When XeF2 adsorbed on a free sheet of graphene (coverage 0.77 per nm², intact) is calculated with r2SCAN+rVV10, the surface deformation energy is 0.00 eV, the adsorbate deformation energy is 0.00 eV, the interaction energy of the deformed adsorbate and surface is -0.27 eV, the non-local van der Waals contribution to the adsorption energy is -0.17 eV, the change in vibrational zero-point energy (ZPE) due to adsorption is 0.01 eV and the highest harmonic wavenumber of the adsorbate is 537 cm⁻¹.
We ran RPBE on r2SCAN+rVV10 geometries on a tetragonal P4mm KNbO₃(001) slab between two TiC(001) contacts held at the same potential (16 cation planes thick, ending in NbO2 below and KO above, rock-salt TiC strained to fit the film, abrupt single-domain model) (remark: not checked against measurements; the electrode is strained by up to 8.1%; sensitive to the k-mesh; carriers spilled into the film in r2SCAN+rVV10, so barriers and fields reflect a pinned band edge, not the interface; such voltages were far off in lab checks, mostly with the wrong sign) and found that its V_built-in (top-electrode minus bottom-electrode electron barrier, zero electric displacement) is 0.15 V.
We ran DFT-PBEsol on substitutional vanadium in diamond-cubic Ge (space group Fd3̄m, no. 227) (defect charge -1, spin magnetic moment 2 μB) (remark: from a small supercell, whose images affect the defect strongly; the host's gap nearly or wholly closes in this functional) and found that its V self-force constant (same in all directions) is 11.6 eV/Å².
We ran RPBE//rev-vdW-DF2 on the reaction Al(C2H5)2(EtCp)* → Al(C2H5)(EtCp)* + C2H5* on Al/Co-terminated CoAl(110) (remark: this method puts whole depositions too far uphill; the program warned about an electronic state) and found that its reaction energy for separately adsorbed reactants and products is -0.43 eV.
We ran ωB97M-V//ωB97X-D3(BJ) on gaseous MoSCl2 (name: dichlorosulfidomolybdenum) and found that its ground-state spin multiplicity (2S + 1) is 3.
We ran B2GP-PLYP-D3(BJ)//ωB97X-D3(BJ) on the reaction MgH(NH₂)(g) + e⁻ → Mg(NH₂)⁺(g) + H(g) + 2e⁻ (remark: not checked against measurements) and found that its thermodynamic threshold energy at 0 K is 10.00 eV.
We ran r2SCAN + T-matrix and Boltzmann transport on O on Ge's site in zinc-blende GeSi (space group F-43m) (ordered model, neutral, O relaxed off the site, like an interstitial beside a vacancy) (remark: this method missed its lab check; the real, disordered material conducts heat much less well) and found that its lattice thermal conductivity at 300 K for a defect concentration of 1 × 10¹⁷ cm⁻³ is 126 W/(m·K), its phonon thermal conductivity at 300 K and a defect density of 1 × 10¹⁸ cm⁻³ is 116 W/(m·K), its kL (300 K, defect conc. 1e19 cm⁻³) is 77.5 W/(m·K), its lattice contribution to the thermal conductivity at 300 K with 1 × 10²⁰ defects per cm³ is 30.8 W/(m·K) and its κL at 300 K with 1 × 10²¹ defects/cm³ is 10.0 W/(m·K).
When the band of the Hf-O stretch of O bonded to C and Hf (mixed with the antisymmetric Hf-O stretch of O bonded to C and two Hf; one mode per cell) at the reacting site after the step O-H* + Hf(OMe)4 → O-Hf(OMe)3* + MeOH on HfO₂(1̄11) (monoclinic, hydroxylated, terminal OH 2.3/nm², bridging OH 2.3/nm²) (cell area 1.3 nm²) is calculated with r2SCAN+rVV10 (remark: such values missed their lab check in r2SCAN+rVV10; the product may have lower forms), the harmonic frequency is 488 cm⁻¹ and the harmonic frequency with H replaced by D is 471 cm⁻¹.
When a Ga atom (bonded to 4 O at 1.83 to 1.90 Å) in non-crystalline InGaZnO₄ formed by cooling at 270 kelvin per picosecond (non-defective cell, melt-quench realization 4) is calculated with r2SCAN with semicore states (remark: such values missed their lab check; a learned potential made the glass), the NQCC C_Q for Ga-71 is 13.1 MHz.
We ran HSE06 on r2SCAN+rVV10 geometries on ZrO₂ + 6.25 at.% Si (cation basis), orthorhombic Pbca, antipolar (film constrained in plane to the (111) net of the polar phase, biaxially strained by +1%, own lowest-energy orientation, alloy modeled by one Zr₃₀Si₂O₆₄ SQS) (remark: not checked against measurements) and found that its theoretical band gap (counting any defect levels) is 5.1 eV.
When Cu on Zn's site next to a vacancy of Zn in wurtzite ZnO (space group P63mc) (charge -1, spin 1, about Cs symmetry, nucleus: Cu with 4 O at 1.82 to 1.93 Å, part of the defect and with the most spin) is calculated with PBEsol on HSE06 geometries (remark: not checked against measurements; rough, as it's sensitive to the k-mesh), the nuclear quadrupole coupling constant e²qQ/h of ⁶³Cu is 18.8 MHz.
We ran vdW-DF2 on Hf(OEt)4 adsorbed on bare TiN(100) (molecularly adsorbed at 0.56 per nm²) (remark: the same calculation in r2SCAN+rVV10 missed its lab check; counts from the monomer, though the vapour can be largely dimers) and found that its adsorption energy (negative if bound) is -3.00 eV.